First-principles data

With LDA, we obtain for TiZrPb2O6 in P4mm, tetragonal (1:1 superlattice) a theoretical band gap of 1.77 eV.